Calculated properties

| Formula | System | Method | Remark | Core-level O 1s binding-energy shift (relative to its element's mean in the defect-free film) [eV] |
|---|---|---|---|---|
| low-density amorphous InGaZnO4 (4.75 g/cm³) | O atom (of a hydroxyl; neighbours Ga at 1.87 Å (which has 4 O), In at 2.21 Å (6 O); H at 0.964 Å; 0.96 Å from the defect) at interstitial H (charge +1; as a hydroxyl; nearest metals Ga at 2.4 Å, In at 2.7 Å, Ga at 3.3 Å, Zn at 3.5 Å and Ga at 3.7 Å) | LAK ΔSCF on r2SCAN geometries | a learned potential made the glass; without the cell's charged background, about 0.2 eV higher per unit of positive charge | 2.44 |